First-principles data

Crystal, Space group, Case, Functional, Remark, Result
RhPdZnGa(1 1 0) surface, P4mm, t_film = 10.7 Å, r2SCAN+rVV10, -, density of electronic states g(E) within roughly 0.2 eV on either side of the Fermi level 0.305 states/eV per atom
Co2GaAl(1 1 0) surface, Fm-3m, t_film = 8.0 Å, DFT-r2SCAN, -, theoretical band gap Eg 0.00 eV
Na2Te3Mo3O16, C2, "neutral O vacancy (V_O) (site 8 of 8), 24-atom cell, chemical potentials of the pure elements", DFT-r2SCAN, -, E_f 2.76 eV
In2Al3P4Sb, R3m, -, TASK, -, CBM effective mass 0.36 m_0
Fe4Rh5Cu, P4/mmm, "(101) surface, 8.8 Å film", DFT-HSE06, -, magnetic moment 1.94 μ_B/atom
Ta2Pt4Ni3, C2/m, -, DFT-r2SCAN, -, atomic volume 14.1 Å3/atom
Mg4AgAu5InHg, P2/m, -, GAM, -, formation energy -0.21 eV per atom
Rb2LiTiCl6, P-3m1, "(10-10) surface, 12.1 Å film", PBEsol+DMFT, -, theoretical band gap Eg 0.92 eV
IrCu7, Pmmm, -, HISS, -, density of electronic states g(E) within roughly 0.4 eV on either side of the Fermi level 0.287 states/eV per atom
In5GaP3Sb3, P3m1, -, DFT-r2SCAN, -, lattice parameter a 4.351 Å; c 21.44 Å
Ta2WMn, Pmma, "(100) surface, 8.9 Å film", BEEF-vdW, -, density of electronic states g(E) within roughly 0.2 eV on either side of the Fermi level 0.865 states/eV per atom
Ru2O5, C2/c, "S substituting for O (site 2 of 3), 1 in 20", SevenNet-0 (machine-learned potential), -, substitutional energy 1.39 eV
CaLa4Se5, I4/m, "neutral antisite Ca on the La sublattice (Ca_La), 30-atom cell, chemical potentials of the pure elements", DFT-r2SCAN, -, E_f 0.03 eV
CdZn2S3(1 0 0) surface, Imm2, t_film = 7.7 Å, r2SCAN+D4, -, theoretical Eg (direct) 2.609 eV
VMoO5, P4/n, "Nb at the Mo position (Nb_Mo), sublattice concentration 1/4", DFT-HSE06, -, density of electronic states g(E) within roughly 0.4 eV on either side of the Fermi level 0.117 states/eV per atom; spin polarization near the Fermi level 100 %; net spin magnetic moment per cell 3 Bohr magnetons; largest atomic spin magnetic moment 0.570 Bohr magnetons
KTl2TaSe4, I-42m, "neutral Tl-on-Ta antisite, 32-atom cell, from the pure elements", DFT-PBEsol, -, E_f 3.52 eV
Zr2PdNiGe4, Pm, -, DFT-HSE06, -, density of electronic states g(E) within roughly 0.4 eV on either side of the Fermi level 0.274 states/eV per atom
Na2HgBr4, Cmmm, "neutral Na vacancy, 28-atom cell, from the pure elements", r2SCAN+D4, -, E_f 4.50 eV
GeGaSbSe, -, ultrathin sheet, DFT-HSE06, -, theoretical largest energy gap near the Fermi level 1.466 eV; theoretical electronic gap between occupied and empty levels 1.466 eV
Ba4Cu2O4IClBr2, Amm2, -, DFT (LDA), doubtful: it relaxed to a cell whose proportions differ from the given one's by over 8%, density of electronic states g(E) within roughly 0.4 eV on either side of the Fermi level 0.264 states/eV per atom; mixing energy relative to Ba2CuO2ClBr and Ba2CuO2IBr in the I4mm structure 13.61 meV/atom
La3Rh2Pt7, C2/m, "neutral Pt vacancy (V_Pt) (6-fold site), 36-site supercell", DFT-HSE06, -, density of electronic states g(E) within roughly 0.4 eV on either side of the Fermi level 0.528 states/eV per atom
SrAuIn(1 0 0) surface, Pnma, t_film = 7.7 Å, DFT-r2SCAN, -, theoretical band gap Eg 0.00 eV
TaNb14Mo, P4/mmm, "neutral N in an interstitial position (N_i), 32-site supercell", DFT-r2SCAN, -, density of electronic states g(E) within roughly 0.4 eV on either side of the Fermi level 1.080 states/eV per atom
Ba3TaSn2O9, P4/mmm, "neutral Ba vacancy (V_Ba) (site 1 of 2), 30-atom cell, chemical potentials of the pure elements", r2SCAN+D3(BJ), -, E_f 3.71 eV
Sc3ZrGe2C2, P3m1, "Mg at the Sc position (Mg_Sc) (site 1 of 3), sublattice concentration 1/12", DFT-HSE06, doubtful, substitutional energy 2.29 eV
Yb4Rh7Sb6, Im-3m, "Co at the Rh position (Co_Rh) (6-fold site), sublattice concentration 1/14", DFT-r2SCAN, -, lattice parameter a 8.724 Å; average nearest-neighbor distance at the 6-coordinate dopant site 2.786 Å; relative variation of the volume per atom 0.185 %
Co3Ni3GeSi5, Pmm2, -, DFT (LDA), -, density of electronic states g(E) within roughly 0.4 eV on either side of the Fermi level 0.469 states/eV per atom; spin polarization near the Fermi level -15.42 %; largest atomic spin magnetic moment 0.383 Bohr magnetons
BaSrSe2O8, R-3, "N substituting for O (4-fold site), 3.12% N", DFT-r2SCAN, -, c 22.37 Å; avg. dopant–NN distance 1.737 Å; relative variation of the volume per atom -1.683 %
CrIr, Pmma, -, DFT-HSE06, -, theoretical band gap Eg 0.00 eV
Cd6S4TeSe, C2, -, MS0, doubtful: it includes the strain energy of another functional's geometry, formation energy -0.44 eV per atom
CaLa2Ru(1 0 0) surface, C2/m, t_film = 18.8 Å, HSE12, -, work function φ 2.67 eV
AgSe2NbO7, Cmcm, "Ga at the Se position (Ga_Se), sublattice concentration 1/8", r2SCAN+D3(BJ), -, net spin magnetic moment per cell 1 Bohr magnetons; largest atomic spin magnetic moment 0.311 Bohr magnetons